Compound  Space group  Functional  Lowest zone-center optical phonon frequency (negative if imaginary) [cm⁻¹]
ZrCuPdAl  F-43m, cubic  PET-MAD-S 1.6 (machine-learned potential)  114.1